{"formula": "orthorhombic Mn₂GaB(0 1 0)", "sg": "Pmn2₁, orthorhombic", "case": "12.9 Å film", "xc": "PBEsol", "γ_surf [J/m^2]": 1.75}
{"formula": "rhombohedral AlBAs₂(112̄0)", "sg": "R3m, rhombohedral", "case": "9.3 Å film", "xc": "PBE", "ionisation energy [eV]": 4.92}
{"formula": "monoclinic ordered Pt₂Ge₀.₅Si₀.₅", "sg": "C2/m, monoclinic", "xc": "r2SCAN", "density of states within about 0.4 eV of the Fermi energy [states/eV per atom]": 0.245}
{"formula": "Si3C", "sg": "Imm2", "case": "neutral Si vacancy (site 2 of 3), 40-atom cell, Si-rich", "xc": "r2SCAN", "defect formation enthalpy ΔH_f [eV]": 1.57}
{"formula": "rock-salt GeC", "sg": "Fm3̄m, cubic", "xc": "PBEsol", "density of states within about 0.2 eV of the Fermi energy [states/eV per atom]": 0.420, "avg. Fermi velocity v_F [10⁵ m/s]": 6.989}
{"formula": "orthorhombic InI(0 1 0)", "sg": "Cmcm, orthorhombic", "case": "18.7 Å film", "xc": "LDA", "remark": "doubtful: it includes the strain energy of another functional's geometry", "γ_surf [J/m^2]": 0.23}
{"formula": "marcasite-type RuSb2", "sg": "Pnnm", "case": "neutral Ru vacancy, 24-atom cell", "xc": "PBE", "average outward relaxation of the first-neighbor shell around the defect [Å]": -0.050, "greatest distance moved by any host atom [Å]": 0.117}
{"formula": "wurtzite AlAs(112̄0)", "case": "8.0 Å film", "measured": "bulk AlAs (zincblende, F-43m): smallest direct gap 3.03 eV (300 K, excitonic gap, high impurity content, photoluminescence)", "xc": "HSE06@PBE", "calculated direct band gap [eV]": 2.349}